First-principles data

At the r2SCAN+U level, LiCrVF6 (P321) shows a volume of 11 Å³/atom.